| Compound | Space group | Case | Functional | Remark | Result |
|---|---|---|---|---|---|
| a-InGaZnO (In:Ga:Zn = 1:2:1) | - | O atom (neighbours Ga at 1.86 Å (which has 4 O), Ga at 1.86 Å (5 O), In at 2.25 Å (6 O)), defect-free, melt-quenched sample 7 | LAK ΔSCF on r2SCAN geometries | not checked against measurements; a learned potential made the glass | O 1s core-level binding energy shift relative to the O average in the defect-free film -0.19 eV |
| a single Co adatom on Pt(111) under 1.5% of biaxial compression | - | - | transition-state theory on r2SCAN+rVV10 | not checked against measurements | site-to-site jump frequency per path along the easiest direction at 25 °C 1.8e+09 s⁻¹; site-to-site jump frequency per path along the easiest direction at 100 °C 7.4e+09 s⁻¹; site-to-site jump frequency per path along the easiest direction at 250 °C 3.7e+10 s⁻¹; site-to-site jump frequency per path along the easiest direction at 400 °C 9.2e+10 s⁻¹ |
| In2O3(111) (bixbyite, clean surface) | - | Cl atom (in Cl3Si; bonded to Si; Cl-Si 2.01 Å; one of 2 alike) of reacted SiCl4 (split into Cl3Si (on O) and Cl (on In)), θ = 0.56 nm⁻² | HSE06 ΔSCF on r2SCAN+rVV10 geometries | its lab check passed, but had no case like this; other products may be lower | Cl 2p3/2 BE (vs. E_vac of the adsorbate-free surface, one-point calibration to experiment) 205.71 eV |
| thermal ALD of Ni on Ni(111) from NiCl2, then B2H6 | - | doses: 10 Pa for 2 s then 100 Pa for 10 s, with 5 s purges | a mean-field microkinetic model on optB88-vdW//rev-vdW-DF2 (worse than guessing on published processes) | this model missed its lab check; growth may be false or begin too cold, as the functionals may put it too far downhill; saturation is unsure, as dense layers rebuild the surface | bottom of the ALD process temperature window, scan of 50–400 °C 50 °C; ALD window upper limit (scan range 50–400 °C) 50 °C |
| Mo replacing Al near the interface of amorphous Al2O3 on a single MoS2 layer | - | 2.9 Å from interface 1 in a-Al2O3, coordinated by 4 O | HSE06+D3(BJ) | one site in one model; one charge is only metastable; the glass itself may hold the carrier; this method missed its lab check; includes rebonding | unrelaxed +3 → +2 transition level above the valence band of monolayer MoS2 1.19 eV; reorganization energy in the final charge state, q = +3 → +2 1.27 eV; 1D configuration coordinate offset ΔQ, charge states +3/+2 3.8 amu^½ Å |
| amorphous Ga-Zn-O with Ga:Zn = 5:1 | - | O atom (bonded to 3 Ga; to 2 Ga and 1 Zn without the defect; 3.23 Å from the defect) at interstitial H (charge -1; as a hydroxyl; nearest metals Ga at 2.4 Å, Ga at 2.5 Å, Ga at 2.5 Å, Ga at 2.6 Å and Zn at 2.6 Å) | r2SCAN | such values missed their lab check; a learned potential made the glass; metals trap two of the electrons; includes a lasting rearrangement of the glass | nuclear quadrupole coupling constant C_Q of ¹⁷O 5.70 MHz; quadrupolar asymmetry 0.45 |
| gas-phase reaction CoCp(CO)2 + SiF(OSiH3)3 → CoF(CO)2 + Si(OSiH3)3(cyclo[CHCHCHCHCH]) | - | second reactant: a molecular model of a fluoride; surface modeled: silica | ωB97M-V//ωB97X-D3(BJ) | another of the model's groups binds in the highest saddle, which may lie too low | κ_Eck (highest-energy TS, triplet channel, 100 °C) 1; κ_Eck (highest-energy TS, triplet channel, 200 °C) 1; κ_Eck (highest-energy TS, triplet channel, 300 °C) 1; κ_Eck (highest-energy TS, triplet channel, 400 °C) 1 |
| H-terminated Si(110) (apart from the reaction site) | - | band of the Si-H stretch of SiH bonded to Ge and two Si (one mode per cell) beside the reacting site before the step SiH4(g) → SiH3* + H* (at two bonded surface atoms (bare Ge and bare Ge)), A_cell = 1.3 nm² | r2SCAN+rVV10 | not checked against measurements | absolute IR intensity A per cell (E-field perpendicular to the surface) 10 km/mol |
| o-hafnium oxide | Pca21 | tantalum on the hafnium site complexed with lanthanum on the hafnium site, charge -3, spin 1/2, about C1 symmetry, nucleus: Ta with 6 O at 2.00 to 2.39 Å and 1 Hf at 2.93 Å, part of the defect and with the most spin | HSE06 | transition-metal guests' couplings missed their lab check; much of the isotropic part may be the PAW potential's error; the PAW potential made test molecules' isotropic parts too large; the electron may be partly the host's own; the orbital term is left out, and may be large; the isotropic part lacks core polarization; in a test radical the isotropic part was over 25% off the all-electron value | A(¹⁸¹Ta) principal component (smallest in magnitude) -116 MHz; ¹⁸¹Ta principal hyperfine constant of second-largest magnitude -224 MHz; ¹⁸¹Ta hyperfine tensor principal value of largest magnitude -275 MHz |
| cassiterite (tin dioxide) | - | vacancy on the tin sublattice, spin magnetic moments of 2 and 1 μB in charge states -2 and -3, respectively | HSE06 | one charge is never the lowest (negative U); such values missed their lab check | energy released on relaxing charge state -2 from the equilibrium geometry of charge state -3 to its own 1.02 eV; Huang–Rhys factor in charge state -2, starting from the geometry of charge state -3 29; effective phonon energy ħΩ in charge state -2, along the -2/-3 configuration coordinate 29 meV; energy released on relaxing charge state -3 from the equilibrium geometry of charge state -2 to its own 1.31 eV; Huang–Rhys factor in charge state -3, starting from the geometry of charge state -2 36; effective phonon energy ħΩ in charge state -3, along the -2/-3 configuration coordinate 32 meV |
| a Si vacancy near the interface of Al2O3 on Si(001) | - | 8.6 Å into the Si from interface 2, the lower (001) face of Si against Al2O3, at a site bonded to 4 Si | TASK | one site in one model; one charge is only metastable; a broken-symmetry spin state; the same calculation in HSE06 missed its lab check | ε(+1/0) − E_VBM, Si -0.08 eV |
| Al-doped orthorhombic Pbcn HfO2 with 12.5% of cation sites doped and charge-compensating O vacancies on 3.12% of O sites | - | epitaxial constraint: polar phase (001), biaxial strain 0%, orientation of lowest energy for this phase, 1 SQS, Hf28Al4O62 | r2SCAN+rVV10 | not checked against measurements | shortest lattice parameter of the pseudocubic cell 4.973 Å; bpc (apc ≤ bpc ≤ cpc) 5.248 Å; largest pseudocubic lattice parameter 5.525 Å |
| molybdenite (molybdenum disulfide) | P63/mmc | niobium on the molybdenum site complexed with nitrogen on the sulfur site, 2H phase, experimental lattice parameters, -1 charge state, Cs symmetry | HSE06 | - | mean N–Mo distance (defect N to 2 Mo neighbours) 1.995 Å |
| single CuInP2S6-type layer of CuAlP2S6 | - | P21 structure, lowest found in a 1×2 supercell, polar-phase lattice parameters | r2SCAN+rVV10 | not checked against measurements; only roughly relaxed, and may have returned to the polar or another known form | total energy minus that of the polar form -84 meV per 10-atom cell; magnitude of the electrostatic potential step across it 0.00 V; thickness d (outermost atomic plane to outermost atomic plane) 3.40 Å |
| AlN | P63mc | interstitial Na at the threading edge (a-type) dislocation, Burgers vector 1/3⟨11-20⟩, line along [0001], glide plane (1-100), core structure: 4 ring, one defect per 10.0 Å of line | r2SCAN | - | nearest-neighbor distance of Na at the dislocation core, charge state +1 2.25 Å; Löwdin atomic charge of Na at the dislocation core (defect charge state +1) 0.85 e; distance from the dislocation core center to the most stable site, q = +1 1.9 Å; Voronoi excess volume, before segregation, of its most favourable core site at charge +1 10.4 % |
| Ir(CH2CHCH2)(CO)3* on NH-precovered Ir(111), 5.6 NH nm⁻² | - | lateral cell area: 1.61 nm² | r2SCAN+rVV10//rev-vdW-DF2 | the same calculation in rev-vdW-DF2 missed its lab check on clean surfaces; a bond is so stretched that an adsorbate may be little more than its pieces; a ligand is bound by another atom than usual; the layer rearranges into a higher form than its reference, and a lower one may exist; an adsorbed state may be short-lived; it may split as it lands; the layer has a lower arrangement that the search missed; the search may have missed a lower arrangement of the layer | ΔΔE_ads vs. clean surface (positive = weaker binding) 1.05 eV |
| perovskite CaTiO3 with 6 Sr for Ca and 6 Zr for Ti in 8 formula units | - | one quasi-random cell, stress-free, space group P1, pseudocubic axes a ≤ b ≤ c | PBEsol on r2SCAN+rVV10 geometries | not checked against measurements | mean Born effective charge Z*aa of Zr 6.06 e; bb component of the Born effective charge tensor averaged over Zr sites 6.04 e; mean Z*cc(Zr) 5.91 e; mean Born effective charge Z*aa of Ti 6.06 e; bb component of the Born effective charge tensor averaged over Ti sites 6.03 e; mean Z*cc(Ti) 5.38 e |
| an extra Zn atom in amorphous ZrSiO4 | - | charge +2, mean over cells | r2SCAN | a learned potential made the glass | Bader charge of Zn in the initial state of the migration 1.37 e; M_tot (initial state of migration) 0.0 Bohr magnetons; shortest interatomic distance to Zn in the initial state of migration 1.87 Å; distortion energy of the amorphous matrix in the initial state of migration 2.16 eV |
| ordered Hf0.5Zr0.5O2 | Pc | tantalum on the hafnium site complexed with carbon on the oxygen site, polar orthorhombic phase, Hf and Zr in alternate (001) planes, charge 0, spin 1/2, on the O site with 2 Hf and 1 Zr at a mean 2.11 Å, about C1 symmetry, nucleus: Ta with 1 C at 1.97 Å and 6 O at 2.04 to 2.26 Å, part of the defect, 1.97 Å from the atom with the most spin | r2SCAN on HSE06 geometries | transition-metal guests' couplings missed their lab check; this charge is never the stable one; the orbital term is left out, and may be large; the isotropic part lacks core polarization; in a test radical the isotropic part was over 25% off the all-electron value | A_dip(¹⁸¹Ta) (A∥ = A_iso + 2A_dip) -9.42 MHz |
| intermediate in the aqueous oxidation of the Si-Sb bond of Si(OH)3-SbH2 (a cluster model of antimony-doped silicon) by H2O2 | - | 3 further explicit waters, etchant at 1 mol/L, multistep oxidation; at this point: adduct | B3LYP-D4/C-PCM | - | silicon–antimony separation along the bond to the leaving group 2.651 Å |
| conversion of Ta(CH3O)(NH2)* to Ta(CH3OH)(NH)* on N-terminated ε-TaN(10-11) | - | - | rev-vdW-DF2 | this method puts whole depositions too far uphill | reaction energy at infinite separation of the adsorbed species 1.17 eV |
| zinc-blende GaAs | F-43m | Si on As's site next to Zn on Ga's site, charge 0 | r2SCAN | - | net atomic charge from Bader analysis for one As atom 5.1 Å from the center of the defect -0.65 e |
| pristine tungsten (110) substrate | - | Cl atom (bonded to 3 W of the surface) of reacted SiCl2 (split into ClSi (on W) and Cl (on W)), θ = 0.88 nm⁻² | RPBE ΔSCF on r2SCAN+rVV10 geometries | its lab check passed, but had no case like this; other products may be lower | Cl 2p3/2 core-level binding energy relative to EF (calibrated against one experimental peak) 199.62 eV |
| thermal ALD of Rh on Rh(111) from Rh(acac)(CO)2, then H2O2 | - | doses: 10 Pa for 2 s then 100 Pa for 10 s, with 5 s purges, acac: acetylacetonate | a mean-field microkinetic model on optB88-vdW//rev-vdW-DF2 (worse than guessing on published processes) | this model missed its lab check; the model has no sink for the precursor's carbon, so any that stays limits growth; saturation is unsure, as dense layers rebuild the surface | bottom of the ALD process temperature window, scan of 50–400 °C 175 °C |